## MgNi2H3(1 1 0) (space group Cmce), slab thickness = 4.0 Å
DFT-HSE06 results
calculated band gap: 0.00 eV

## Ga6PAs5 (space group C2)
DFT (LDA) results
remark: doubtful: the result may owe much to the strain of another method's geometry
calculated band gap: 0.43 eV

## Hf4CuZn3 (space group P4/mmm), neutral zinc vacancy (VZn) (site 2 of 2), 32-atom simulation cell, with respect to the elemental phases
SevenNet-0 (machine-learned potential) results
E_f: 1.63 eV

## post-perovskite NaZnF3 (space group Cmcm)
DFT-r2SCAN results
cell parameter a: 3.036 Å
unit-cell edge length b: 9.998 Å
c-axis lattice parameter: 7.411 Å

## Pt2STe3, neutral sulfur vacancy (VS) in a sheet, 36-atom simulation cell, with respect to the elemental phases
MACE-MPA-0 (machine-learned potential) results
E_f: 1.29 eV

## MgRh2 (space group Fd-3m), Pb substituting for Mg, 25% Pb
DFT-r2SCAN results
DOS within ~0.4 eV of E_F: 0.839 states/eV per atom

## Ba3WO5Cl2 (space group P21/m), neutral copper in an interstitial position (Cu_i), 44-atom simulation cell, with respect to the elemental phases
DFT-r2SCAN results
E_f: 3.56 eV

## cubic perovskite SrSiO3, hydrogen atom occupying an oxygen lattice site (HO), 1/24 substitution
DFT-r2SCAN results
ΔE_sub: 5.85 eV

## Ga2Ti2O7 (space group P21/c)
MACE-MPA-0 (machine-learned potential) results
Voigt–Reuss–Hill shear modulus: 24.87 GPa
Young's modulus (Voigt–Reuss–Hill average): 66.70 GPa
Poisson's ratio ν_H in the Hill approximation: 0.341
longitudinal wave velocity of the polycrystalline aggregate: 5.096 km/s
transverse sound velocity v_t of the polycrystalline aggregate: 2.505 km/s
Θ_D (elastic): 354.1 K

## TlI-type TlBr, two-dimensional structure, 4-layer slab
TM results
ionization energy: 5.12 eV

## Pb4SnS5(0 1 0) (space group C2/m), slab thickness = 4.1 Å
DFT-PBEsol results
ionization energy: 4.77 eV

## GdMnO3 (space group Pnma)
DFT-r2SCAN results
remark: not the ground state
largest single-site spin moment (m_max): 6.934 Bohr magnetons

## rock-salt PbS, rhodium atom occupying a lead lattice site (RhPb), 1/16 substitution
AM05 results
calculated HOMO-LUMO gap: 0.000 eV

## Cs4TeHI(1 0 0) (space group I4mm), slab thickness = 5.6 Å
PET-OMat-S (machine-learned potential) results
surface energy: 0.09 J m-2

## InGa3Al2P6 (space group C2), neutral indium-on-aluminum antisite defect (InAl), 36 atoms per supercell
DD-PBE0 results
calculated maximum bandgap in the neighbourhood of the Fermi energy: 2.167 eV
calculated HOMO-LUMO gap: 2.167 eV

## ScAuSn(10-10) (space group P63mc), slab thickness = 3.9 Å
DFT-HSE06 results
WF: 4.33 eV

## Nb4W2Mo3 (space group P-3m1), (11-20) surface, 9.0 Å film
DFT-PBEsol results
surface energy: 2.94 J m-2

## IrRhGe4 (space group I41/amd), (110) surface, 6.2 Å film
DFT (LDA) results
calculated band gap: 0.00 eV

## Sc4ZnS2 (space group P21/m), Cl substituting for S, 1 in 8
DFT-PBEsol results
DOS within ~0.4 eV of E_F: 0.677 states/eV per atom

## In2Al3PAs4(0 1 0) (space group Cm), slab thickness = 4.1 Å
DFT-HSE06 results
calculated band gap: 2.59 eV

## W2TiMoTe8 (space group P-6m2), neutral oxygen in an interstitial position (O_i), 36-atom simulation cell, with respect to the elemental phases
BEEF-vdW results
remark: doubtful: it includes the strain energy of another functional's geometry
E_f: -0.97 eV

## Ga4Al3P2As5 (space group R3m), Fe substituting for Ga (site 3 of 4), 1 in 12
SCAN+rVV10 results
remark: doubtful: it includes the strain energy of another functional's geometry
ΔE_sub: 1.59 eV

## BaCu2P4 (space group Fddd)
DFT-PBEsol results
DOS within ~0.4 eV of E_F: 0.181 states/eV per atom

## YRu4Sn6 (space group I-42m), bismuth atom occupying a tin lattice site (BiSn) (site 1 of 2), 1/18 substitution
DFT-HSE06 results
ΔE_sub: 0.14 eV